Computed values

* (0001)-oriented beta-Si3N4 with surface concentrations of 6.0 NH2/nm2 and 6.0 NH/nm2, reaction N-H* + AlMe2Cl → N-AlMe2* + HCl (first ligand exchange), 1.50 nm² surface cell: r²SCAN+rVV10 pre-reaction HOMO level of the slab relative to E_vac -4.24 eV, slab LUMO energy relative to vacuum before the reaction step -0.54 eV, ε_HOMO of the product slab relative to the vacuum level after removal of any volatile product -4.85 eV, lowest unoccupied energy level of the product slab with respect to vacuum, without any gaseous by-product -0.99 eV
* a-SiO2 slab with a surface OH concentration of 4.1 per nm², reaction O-H* + O-Al(NMe2)2* → (O)2Al(NMe2)* + HNMe2 (later ligand exchange; following O-H* + Al(NMe2)3 → O-Al(NMe2)2* + HNMe2; the grafted Al is bonded to one O and one OH of the surface), 1.45 nm² surface cell: r²SCAN+rVV10 (remark: one patch of a glass that a learned potential made) pre-reaction HOMO level of the slab relative to E_vac -5.08 eV, slab LUMO energy relative to vacuum before the reaction step -1.53 eV, out-of-plane dipole moment change per cell from the starting surface to the transition state (outward positive) 0.63 e Å
* a-Si2N2O slab carrying 1.7 NH2, 3.4 OH and 3.4 NH per nm² of surface, etch step (*O)SiF3 + HF(g) → *OH + SiF4(g) (HF breaking the last Si-O back bond, with a neighbouring group of the surface as the proton's relay; once the site has reacted with 2 HF; the site also has a dative bond to *NH2), the Si whose 1.77 Å bond is severed, initially bonded to F (1.64, 1.64, 1.67 Å), N (1.74 Å) and O (1.77 Å), simulation cell of 1.18 nm²: r²SCAN+rVV10 (remark: one patch of a glass that a learned potential made; one site of one small amorphous model; the reference surface relaxed to a lower form; the surface is metastable, as it has a lower form) E_HOMO (slab, before reaction, vs. vacuum) -6.07 eV, lowest unoccupied level of the slab relative to the vacuum level before reaction -1.61 eV
* Si(110), with one H on each top Si atom, etch step (*Si)SiF3 → *SiF + SiF2(g) (SiF2 leaving; once the site has reacted with 2 HF), 1.25 nm² cell: r²SCAN+rVV10 (remark: its k-points omit Γ, so the gap may be too wide) E_HOMO (slab, before reaction, vs. vacuum) -5.54 eV, lowest unoccupied level of the slab relative to the vacuum level before reaction -3.48 eV
* Ge(111), with one H on each top Ge atom, etch step (*Ge)GeF3 + HF(g) + NH3(g) → *GeH + GeF4(g) + NH3(g) (HF breaking the last Ge-Ge back bond, with NH3 as the proton's relay; once the site has reacted with 2 HF), 1.25 nm² cell: r²SCAN+rVV10 (remark: its k-points omit Γ, so the gap may be too wide) E_HOMO (slab, before reaction, vs. vacuum) -5.44 eV, lowest unoccupied level of the slab relative to the vacuum level before reaction -3.97 eV
* Si0.5Ge0.5(100)-(2×1), with one Cl on each dimer atom, etch step (*Si)SiCl3 + *Ge-Cl → *Si-*Ge + SiCl4(g), where the two that stay were already bonded before the step (SiCl4 leaving, with a neighbour's Cl; once the site has reacted with 2 HCl), at the Si that starts bonded to Cl at 2.04, Cl at 2.04, Cl at 2.04 and Si at 2.38 Å, whose 2.38 Å bond breaks, 1.22 nm² cell: r²SCAN+rVV10 (remark: includes the strain of a crowded layer; its k-points omit Γ, so the gap may be too wide; may include the relief of strain in an etched pit; one random arrangement of the alloy) position of the slab's highest occupied electronic level after the step and loss of any gaseous product (vacuum level set to zero) -6.23 eV, vacuum-aligned lowest unoccupied level of the product slab, free of gaseous products -5.11 eV
* (0001) surface of α-Al2O3, hydroxylated with 15.3 bridging OH per nm², reaction OH* + H2O2 → OOH* + H2O (surface group's replacement), 1.37 nm² surface cell: r²SCAN+rVV10 (remark: the product isn't quite the equation's) ε_HOMO of the product slab relative to the vacuum level after removal of any volatile product -5.39 eV, lowest unoccupied energy level of the product slab with respect to vacuum, without any gaseous by-product -0.97 eV, Δμz per cell (z outward, surface after the step minus surface before, any gaseous product removed) -0.15 e Å
* slab of AlN(10-10) with one NH2 adsorbed at each top-layer Al site and one H at each top-layer N site, etch step *Al + *NH + HF(g) + HF(g) → *Al-F + *NH-H + HF(g) (HF splitting its H-F bond over Al and NH, with a second HF as the proton's relay), 0.93 nm² supercell: r²SCAN+rVV10 E_HOMO (slab, before reaction, vs. vacuum) -5.28 eV, lowest unoccupied level of the slab relative to the vacuum level before reaction -1.14 eV